Calculated properties

Formula  Space group  System  Functional  Remark  Highest zone-center phonon [cm⁻¹]
FeRh4CuGa2  P4/mmm, No. 123  -  PET-OMat-S (machine-learned potential)  without LO-TO splitting  249
Ni5CdP  P4/mmm, No. 123  -  SevenNet-l3i5 (machine-learned potential)  without LO-TO splitting  348
Ag2MoTe4  I-42m, No. 121  -  r2SCAN+rVV10  without LO-TO splitting  261
hexagonal K3Bi  P63/mmc, No. 194  at 2 GPa  LDA  without LO-TO splitting  158